Ti$_2$Zr$_3$Mg [P4/mmm], $\mathrm{In_{Mg}}$ center, 1-in-4 replacement; r²SCAN; length of lattice vector a: 3.052 Å; c: 13.60 Å; average of the 12 shortest interatomic distances from the doping site: 3.235 Å; volume change per atom: -0.716 %
HfCu$_2$As$_2$ [P$\bar{3}$m1]; r²SCAN; length of lattice vector a: 3.923 Å; c: 6.350 Å
Ba2YO3F [P4/nmm], Sr substituting for Ba (5-fold site), 1 in 8; r²SCAN; length of lattice vector a: 4.358 Å; c: 13.57 Å; average of the 5 shortest interatomic distances from the doping site: 2.562 Å; volume change per atom: -1.064 %
Cu$_3$AsSe$_4$ [P$\bar{4}$3m], $\mathrm{P_{As}}$ center, 1-in-8 replacement; r²SCAN; length of lattice vector a: 5.546 Å; average of the 4 shortest interatomic distances from the doping site: 2.327 Å; volume change per atom: -0.540 %